amorphous InGaZnO4, O atom (bonded to 2 In, 1 Ga and 1 Zn; 2.69 Å from the defect) at an O vacancy holding one H (charge -1; as H on metal; the missing O was bonded to 2 In and 2 Zn; nearest metals In at 2.0 Å, Zn at 2.0 Å, In at 2.5 Å, Zn at 2.8 Å and Ga at 3.6 Å)
functional: DFT-r2SCAN
remark: such values missed their lab check; a learned potential made the glass; it may ionize in a larger cell; metals trap two of the electrons, and in HSE06 such forms are almost never as stable as charge +1
NQCC C_Q for ¹⁷O: 4.67 MHz
quadrupolar asymmetry parameter ηQ: 0.47